{"formula": "a 4-layer stack of H-MoTe2 in AbA BcB CbC BcB stacking", "case": "sites lettered from the bottom, anions in capitals", "xc": "DFT-LDA", "remark": "not checked against measurements; the LDA lacks long-range dispersion", "binding energy per interface between layers [meV/Å²]": 14.92}
{"formula": "a stack of MoSe2, MoSe2 and WSe2 (bottom to top) in AbA CaC AbA stacking", "case": "sites lettered from the bottom, anions in capitals, strained to a common lattice", "xc": "DFT-LDA", "remark": "not checked against measurements; the LDA lacks long-range dispersion", "binding energy per interface between layers [meV/Å²]": 12.81}
{"formula": "5-layer stack of MoS2 in AbA CaC AcA BaB AbA stacking", "case": "stacking listed bottom to top, anions in uppercase", "xc": "r²SCAN+rVV10", "remark": "not checked against measurements", "binding energy per interface between layers [meV/Å²]": 22.24, "electrostatic potential step Δφ across the slab (vacuum above minus below) [mV]": 112.4, "2D polarization P_z (+z upward, normal to the layers) [pC/m]": 0.995}
{"formula": "stack of α-In2Se3-type Ga2Se3 (fourfold side down), α-In2Se3-type Ga2Se3 (fourfold side up) and α-In2Se3-type Ga2Se3 (fourfold side down) (bottom to top) in AbBcA BcAaB AbBcA stacking", "case": "stacking listed bottom to top, anions in uppercase", "xc": "DFT-LDA", "remark": "not checked against measurements; the LDA lacks long-range dispersion", "binding energy per interface between layers [meV/Å²]": 10.11}